Simulation summary

- YbMo2Al4 (I4/mmm), (101) surface, ending in 2 Al over Mo: r2SCAN meta-GGA γ$_{surf}$ 1.90 J m⁻²
- copper zirconium sulfide (CuZr$_2$S$_4$) (Fd$\bar{3}$m), (111) slab, outermost layer half a layer of Zr, subsurface Cu: r2SCAN meta-GGA γ$_{surf}$ 0.77 J m⁻²
- Rh$_2$Al$_9$ intermetallic (P2$_1$/c), (010) slab, outermost layer Al, subsurface Al: r2SCAN meta-GGA γ$_{surf}$ 1.52 J m⁻²
- ZrIr (Cmcm), (010) surface, ending in Zr over Ir: r2SCAN meta-GGA γ$_{surf}$ 1.84 J m⁻²
- copper gallium aluminum telluride (CuGa$_4$AlTe$_8$) (P$\bar{4}$2m), (001) slab, outermost layer half a layer of Cu, subsurface 2 Te: r2SCAN+rVV10 γ$_{surf}$ 0.37 J m⁻²
- BaBiO(BO$_3$) (Pnma), (001) slab, outermost layer Ba, subsurface 2 O: r2SCAN meta-GGA γ$_{surf}$ 0.42 J m⁻²
- monoclinic wolframite-type CuWO$_4$, (011) slab, outermost layer O, subsurface Cu: r2SCAN meta-GGA γ$_{surf}$ 0.78 J m⁻²
- Sc$_2$MgPd$_4$Al intermetallic (P4/mmm), (001) slab, outermost layer half a layer of ScMg, subsurface 2 Pd: r2SCAN meta-GGA γ$_{surf}$ 1.70 J m⁻²
- RuGa$_2$ intermetallic (Fddd), (010) slab, outermost layer Ga, subsurface Ru: r2SCAN meta-GGA γ$_{surf}$ 1.97 J m⁻²
- samarium chromium sulfide (SmCrS$_3$) (Pnma), (001) slab, outermost layer S, subsurface Sm: r2SCAN meta-GGA γ$_{surf}$ 0.78 J m⁻²
- aluminum vanadium oxide (AlVO$_4$) (P$\bar{1}$), (01$\bar{1}$) slab, outermost layer O, subsurface 2 O: r2SCAN meta-GGA γ$_{surf}$ 0.61 J m⁻²
- MoSi2-type Ti2Pd (I4/mmm), (001) surface, ending in half a plane of Pd over Ti: r2SCAN meta-GGA γ$_{surf}$ 1.96 J m⁻²
- magnesium vanadium oxide (MgVO$_2$) (R$\bar{3}$m), (10$\bar{1}$4) slab, outermost layer MgVO$_2$, subsurface MgVO$_2$: r2SCAN+U γ$_{surf}$ 1.26 J m⁻²
- GdZnGa intermetallic (P6$_3$/mmc), (10$\bar{1}$0) slab, outermost layer ZnGa, subsurface 2 Gd: r2SCAN meta-GGA γ$_{surf}$ 1.60 J m⁻²
- YPtAl$_2$ intermetallic (Cmcm), (100) slab, outermost layer YPtAl$_2$, subsurface YPtAl$_2$: r2SCAN meta-GGA γ$_{surf}$ 1.70 J m⁻²
- bismuth indium sulfide (BiIn$_2$S$_4$) (P4/nnc), (110) slab, outermost layer half a layer of Bi, subsurface S: r2SCAN+rVV10 γ$_{surf}$ 0.44 J m⁻²